{"compound": "Pt2Si2Zn(110) surface", "space_group": "C2/m", "system": "8.2 Å thick layer", "method": "GGA-PBEsol", "density of states within about 0.2 eV of the Fermi energy [states/eV per atom]": 0.273}
{"compound": "Ag6SbSn", "space_group": "Pmm2", "method": "GGA-PBEsol", "mean atomic volume [Å³ per atom]": 18}
{"compound": "CoF6Os(11-20) surface", "space_group": "R-3", "system": "10.4 Å thick layer", "method": "GGA-PBEsol", "E_vac − E_CBM [eV]": 6.7}
{"compound": "Y2TeSe", "space_group": "R3m", "method": "GGA-PBEsol", "remark": "doubtful: the average over energy may be far from the value at the Fermi level itself, and can even change the other way", "density of states within about 0.4 eV of the Fermi energy [states/eV per atom]": 0.340}
{"compound": "In2N3Sc(010) surface", "space_group": "Immm", "system": "11.6 Å thick layer", "method": "r2SCAN meta-GGA", "ionization potential [eV]": 4.2}
{"compound": "Ge3S2Se4", "system": "sheet", "method": "HSE06 hybrid DFT", "remark": "doubtful: the result may owe much to the strain of another method's geometry", "E_vac − E_CBM [eV]": 5.6}
{"compound": "AsCuF5", "space_group": "C2/c", "system": "2D sheet, thickness of 2 layers", "method": "HSEsol", "remark": "not the ground state", "max. atomic spin moment ms [Bohr magnetons]": 0.822}
{"compound": "AlGa3La2Pd4", "space_group": "P-4m2", "method": "r²SCAN+SOC", "density of states within about 0.4 eV of the Fermi energy [states/eV per atom]": 0.647}
{"compound": "Br2I2Zr", "space_group": "P-1", "system": "substitutional vanadium on the Zr site, substituted fraction x = 1/6", "method": "r²SCAN+D3(BJ)", "total magnetic moment per cell [Bohr magnetons]": 1, "max. atomic spin moment ms [Bohr magnetons]": 1.172}
{"compound": "B4ScY", "space_group": "P6/mmm", "system": "Zr_Y, substituted fraction x = 1/9", "method": "vdW-DF3-opt2", "density of states within about 0.4 eV of the Fermi energy [states/eV per atom]": 0.309}
{"compound": "C8Si5Ti3", "space_group": "P3m1", "system": "P_Si (site 1 of 5), dopant: P, 5%", "method": "GGA-PBEsol", "remark": "doubtful: the moment doesn't fit the electron count, so bands are partly filled on this k-mesh", "total magnetic moment per cell [Bohr magnetons]": 0.637, "max. atomic spin moment ms [Bohr magnetons]": 0.040}
{"compound": "K3OBr", "space_group": "P4/mbm", "system": "(100) surface, 10.9 Å film", "method": "r2SCAN meta-GGA", "ionization potential [eV]": 1.6}
{"compound": "Sr2Rh2GeSi", "space_group": "P4mm", "method": "HISS", "density of states within about 0.4 eV of the Fermi energy [states/eV per atom]": 0.400}
{"compound": "AlF6K2", "system": "(10-10) surface slab, thickness: approx. 10 Å, indexing: ordered cell, substitution: Rb for outermost K", "method": "HSE06 hybrid DFT", "workfunction [eV]": 8.1}
{"compound": "RhIn4", "space_group": "P4/mmm", "system": "(001) surface, 6.0 Å film", "method": "r2SCAN meta-GGA", "average nearest-neighbor distance [Å]": 2.748, "z_max − z_min of the slab's atomic positions [Å]": 3.131, "closest atom–atom distance [Å]": 2.748}
{"compound": "CrMo5P4Zr", "space_group": "Amm2", "method": "AM05", "density of states within about 0.4 eV of the Fermi energy [states/eV per atom]": 0.699, "near-EF spin polarization [%]": 18.16, "max. atomic spin moment ms [Bohr magnetons]": 1.595}